| Crystal | Symmetry | System | experiment | Theory | Remark | Result |
|---|---|---|---|---|---|---|
| SrGeF(11-20) | R-3m | 8.1 Å film | - | r2SCAN meta-GGA | - | ionization potential 3.26 eV |
| YFeGe(1 0 0) | I4/mmm | 4.0 Å film | - | DFT (PBEsol) | - | surface formation energy 1.72 J m⁻² |
| Co2Ag(10-11) | P-3m1 | 4.5 Å film | - | DFT (PBEsol) | - | electronic density of states near the Fermi level (within about 0.2 eV) 1.092 states/eV per atom; spin polarization near the Fermi level -68.93 %; largest atomic spin magnetic moment 1.814 μB |
| PdAsO4(1 1 0) | I4_1md | 4.6 Å film | - | r²SCAN+D3(BJ)-ATM | - | electronic density of states near the Fermi level (within about 0.2 eV) 0.819 states/eV per atom |
| Pt2In3 | P-3m1 | - | a = 4.53, c = 5.51 Å (D5_13) | r2SCAN meta-GGA | - | unit cell dimension a 4.567 Å; unit-cell parameter c 5.587 Å; D_calc 12.09 g/cm3; average nearest-neighbor distance 2.738 Å; shortest interatomic distance 2.726 Å |
| TiCoP(0 1 0) | Pnma | 5.3 Å film | - | HSEsol | - | vacuum work function 4.36 eV |
| Sc2W2C3 | C2/m | (001) surface, 15.5 Å film | - | HSE12 | - | electronic density of states near the Fermi level (within about 0.2 eV) 0.267 states/eV per atom |
| CsAlH2(1 0 0) | Cmcm | 14.8 Å film | - | DFT (PBEsol) | - | surface formation energy 0.34 J m⁻² |
| Ca2AgCu4As3 | P-4m2 | neutral As vacancy (4-fold site), 30-atom cell, from the pure elements | - | AM05 | doubtful: it includes the strain energy of another functional's geometry | E_form 2.69 eV |
| MoAl | P4/nmm | (100) surface, 8.0 Å film | - | r2SCAN meta-GGA | - | electronic density of states near the Fermi level (within about 0.2 eV) 0.850 states/eV per atom |
| Sc12GaAl3 | P4/mmm | - | - | r²SCAN+SOC | - | electronic density of states near the Fermi level (within about 0.4 eV) 1.294 states/eV per atom |
| LiSn2BiSe4 | P2/m | neutral Bi-on-Li antisite defect, 32-atom cell, from the pure elements | - | r2SCAN meta-GGA | - | E_form 2.73 eV |
| V2Mo2Al3(0001) | R-3m | 12.3 Å film | - | DFT (PBEsol) | - | calculated electronic band gap 0.00 eV |
| NbPo2H | R3m | nanosheet, 1 layer | - | MS-B86bl | - | ionization potential 4.21 eV |
| Ag4Cu3 | I4mm | neutral vacant Ag site (next to 8 Ag and 5 Cu), 35-atom cell | - | r2SCAN meta-GGA | - | electronic density of states near the Fermi level (within about 0.4 eV) 0.276 states/eV per atom |
| Y2PtAl(1 1 0) | P4/mmm | 10.0 Å film | - | r²SCAN+D3(BJ)+SOC | - | vacuum work function 3.54 eV |
| Mn4Co3Ni | I4/mmm | - | - | PET-OMat-S (machine-learned potential) | - | elastic stiffness constant C44 107.8 GPa; Poisson's ratio (Hill) 0.283; speed of sound (longitudinal, polycrystalline) 5.945 km s⁻¹; speed of sound (shear waves, polycrystal) 3.269 km s⁻¹; Debye temperature ΘD from the average sound velocity 476.1 K |
| Sc3Rh4Zn | R-3m | - | - | DFT (PBEsol) | - | electronic density of states near the Fermi level (within about 0.2 eV) 0.301 states/eV per atom; GH 65.80 GPa; Hill Young's modulus EH 173.8 GPa; elastic stiffness constant C11 250.9 GPa; elastic stiffness constant C12 120.4 GPa; elastic stiffness constant C13 114.0 GPa |
| ScS | P6_3/mmc | substitutional In impurity at the Sc site, 1 in 16 | - | optB88-vdW | - | electronic density of states near the Fermi level (within about 0.4 eV) 0.441 states/eV per atom |
| Cd6S2Se3Te(10-10) | P31m | 12.9 Å film | - | HSE06 hybrid DFT | - | calculated lowest direct bandgap 2.238 eV |
| Pt3Pd2 | - | (110) film, about 8 Å thick ({100} on the underlying cubic axes) | - | HSE06 hybrid DFT | - | calculated electronic band gap 0.00 eV |
| huntite-type LaFe3B4O12 | - | substitutional S impurity at the O site (site 3 of 3), 8.33% S | - | HISS | not the ground state | calculated widest band gap in the vicinity of the Fermi level 3.442 eV; calculated energy gap between occupied and unoccupied states 3.442 eV; net magnetic moment of the simulation cell (spin only) 15 μB; largest atomic spin magnetic moment 4.250 μB |
| Ta2TiO6 | P4_2/mnm | neutral vacant Ti site, 36-atom cell, from the pure elements | - | DFT (PBEsol) | doubtful | E_form 1.96 eV |
| LaMoO4 | C2/c | - | - | PBEsol+DMFT | - | largest paramagnetic-state d-shell local moment at long times 0.845 μB; max. instantaneous d moment 1.638 μB |
| Cd4Hg2Se3Te3 | Pm | neutral Cd vacancy (next to 1 Se and 3 Te), 24-atom cell, from the pure elements | - | r2SCAN meta-GGA | - | E_form 2.60 eV |
| BaMg6Al2 | P4/mmm | Cd substituting for Mg (12-fold site), 1 in 48 | - | PET-OMat-S (machine-learned potential) | - | ΔE_sub -0.36 eV |
| Ag4Cd2Ge2SeSTe6 | Pm | - | - | r2SCAN meta-GGA | - | ΔHf -0.24 eV atom⁻¹ |
| Mg2Au3Ag4 | C2/m | neutral Au-on-Mg antisite defect, 36-atom cell | - | HSE06 hybrid DFT | - | electronic density of states near the Fermi level (within about 0.4 eV) 0.237 states/eV per atom |
| La4PdNi | P4/mcc | - | - | MACE-MPA-0 (machine-learned potential) | - | ΔHf -0.35 eV atom⁻¹ |
| ScNbSi | P4/nmm | - | - | PET-OMAD-S (machine-learned potential) | - | ΔHf -0.69 eV atom⁻¹ |
| SnGe5 | P21/m | (010) surface, 8.2 Å film, hydrogen-capped | - | r2SCAN meta-GGA | - | ionization potential 4.56 eV |
| VMnFeAl(1 1 0) | F-43m | 8.0 Å film | - | vdW-DF2 | doubtful | calculated electronic band gap 0.00 eV |